DFT results

Within DFT (PBEsol), cubic Pd₃In (space group Pm3̄m) (-0.8% uniaxial strain parallel to [110]) is found to have a near-Fermi-level density of states (DOS, window half-width ≈ 0.2 eV) of 0.825 states/eV per atom, a mean magnitude of the group velocity on the Fermi surface of 3.516 10⁵ m/s, an elastic strain energy of 0.387 meV/atom and a σ (uniaxial, tension positive) of -1.088 GPa.

Within DFT (PBEsol), cubic BaMgZnAl (space group F4̄3m) (at 1.5 gigapascals) is found to have a near-Fermi-level density of states (DOS, window half-width ≈ 0.2 eV) of 0.473 states/eV per atom and a mean magnitude of the group velocity on the Fermi surface of 6.714 10⁵ m/s.

Within LAK, cubic V₆NiPt (space group Pm3̄) is found to have a near-Fermi-level density of states (DOS, window half-width ≈ 0.2 eV) of 1.252 states/eV per atom.

TiZnAl2 (space group I4/mmm) was studied in r2SCAN meta-GGA, where its near-Fermi-level density of states (DOS, window half-width ≈ 0.2 eV) equals 0.753 states/eV per atom, its mean magnitude of the group velocity on the Fermi surface equals 4.149 10⁵ m/s, its orientationally averaged unscreened plasma frequency equals 5.030 eV, its in-plane Drude plasma frequency equals 5.075 eV, its c-axis unscreened plasma energy equals 4.938 eV and its bulk resistivity × MFP, directional mean equals 9.466 10⁻¹⁶ Ω m².

Within HSE06 hybrid DFT, cubic Ti₂MoCu (space group Fm3̄m) is found to have a near-Fermi-level density of states (DOS, window half-width ≈ 0.2 eV) of 0.626 states/eV per atom and a mean magnitude of the group velocity on the Fermi surface of 4.168 10⁵ m/s.

cubic Al₂RuCu (space group Fm3̄m) was studied in r2SCAN+rVV10, where its near-Fermi-level density of states (DOS, window half-width ≈ 0.2 eV) equals 0.375 states/eV per atom, its mean magnitude of the group velocity on the Fermi surface equals 7.259 10⁵ m/s, its orientationally averaged unscreened plasma frequency equals 6.580 eV and its bulk resistivity × MFP, directional mean equals 8.925 10⁻¹⁶ Ω m².

Within LAK, hexagonal Ta₂P₃ (space group P6̄m2) is found to have a near-Fermi-level density of states (DOS, window half-width ≈ 0.2 eV) of 0.617 states/eV per atom.

Within HISS, hexagonal YRuGa (space group P6̄2m) (in the ScRuGa lattice) is found to have a near-Fermi-level density of states (DOS, window half-width ≈ 0.2 eV) of 0.396 states/eV per atom.

Within DFT-LDA, SrZnIn2Sn (space group I4mm) is found to have a near-Fermi-level density of states (DOS, window half-width ≈ 0.2 eV) of 0.256 states/eV per atom.

monoclinic PtPdCd (space group C2/m) (in the PtPdIn lattice) was studied in optPBE-vdW, where its near-Fermi-level density of states (DOS, window half-width ≈ 0.2 eV) equals 0.603 states/eV per atom.

Within PBEsol+D3(BJ), trigonal CdGeSeTe (space group P3m1) is found to have a near-Fermi-level density of states (DOS, window half-width ≈ 0.2 eV) of 0.339 states/eV per atom.

monoclinic SrRu₂S₄O₂ (space group C2) (+1% biaxial strain parallel to (001)) was studied in AM05, where its near-Fermi-level density of states (DOS, window half-width ≈ 0.2 eV) equals 0.488 states/eV per atom.

Ru7Ir (space group Cmm2) was studied in HSE06 hybrid DFT, where its near-Fermi-level density of states (DOS, window half-width ≈ 0.2 eV) equals 0.656 states/eV per atom.

Ti7Ir (space group Pm-3) was studied in DFT (PBEsol), where its near-Fermi-level density of states (DOS, window half-width ≈ 0.2 eV) equals 1.780 states/eV per atom.

TiNbNi2Zn2 (space group P-3m1) (+1% uniaxial strain along [1-100]) was studied in HSE06 hybrid DFT, where its near-Fermi-level density of states (DOS, window half-width ≈ 0.2 eV) equals 0.360 states/eV per atom, its elastic strain energy equals 0.870 meV/atom and its σ (uniaxial, tension positive) equals 2.087 GPa.

trigonal LaAl₂SiSn (space group P3m1) was studied in N12, where its near-Fermi-level density of states (DOS, window half-width ≈ 0.2 eV) equals 0.417 states/eV per atom.

Within HISS, tetragonal Ca₃Al (space group P4/mmm) (in the Ca₃Mg lattice) (remark: doubtful) is found to have a near-Fermi-level density of states (DOS, window half-width ≈ 0.2 eV) of 1.001 states/eV per atom.

SbInSe2 (space group R3m) (on the lattice of AlInSe2) was studied in BEEF-vdW, where its near-Fermi-level density of states (DOS, window half-width ≈ 0.2 eV) equals 0.189 states/eV per atom and its mean magnitude of the group velocity on the Fermi surface equals 6.709 10⁵ m/s.

Within rev-vdW-DF2, tetragonal YSc₂Ni₃ (space group P4/mmm) (in the YSc₂Pd₃ lattice) is found to have a near-Fermi-level density of states (DOS, window half-width ≈ 0.2 eV) of 0.764 states/eV per atom.

tetragonal Nb₂MoZn (space group P4/mmm) (-1.5% uniaxial strain parallel to [110]) was studied in DFT (PBEsol), where its near-Fermi-level density of states (DOS, window half-width ≈ 0.2 eV) equals 0.491 states/eV per atom, its elastic strain energy equals 2.376 meV/atom and its σ (uniaxial, tension positive) equals -3.292 GPa.

Within HISS+SOC, cubic CdRuPdIn (space group F4̄3m) (in the MgRuPdIn lattice) is found to have a near-Fermi-level density of states (DOS, window half-width ≈ 0.2 eV) of 0.297 states/eV per atom and a mean magnitude of the group velocity on the Fermi surface of 7.410 10⁵ m/s.

HfMgAl2 (space group P4/mmm) (on the lattice of HfZnAl2) was studied in revTPSS, where its near-Fermi-level density of states (DOS, window half-width ≈ 0.2 eV) equals 0.262 states/eV per atom and its mean magnitude of the group velocity on the Fermi surface equals 7.691 10⁵ m/s.

Within DFT (PBEsol), orthorhombic TaNb₂N (space group Cmmm) (in the TaCr₂N lattice) is found to have a near-Fermi-level density of states (DOS, window half-width ≈ 0.2 eV) of 0.522 states/eV per atom and a mean magnitude of the group velocity on the Fermi surface of 5.042 10⁵ m/s.

Within r2SCAN meta-GGA, tetragonal NiZnAs (space group P4/nmm) is found to have a near-Fermi-level density of states (DOS, window half-width ≈ 0.2 eV) of 0.426 states/eV per atom, an orientationally averaged unscreened plasma frequency of 4.877 eV, an in-plane Drude plasma frequency of 5.079 eV, a c-axis unscreened plasma energy of 4.446 eV, a bulk resistivity × MFP, directional mean of 11.72 10⁻¹⁶ Ω m² and a resistivity–mean free path product in the basal plane of 11.09 10⁻¹⁶ Ω m².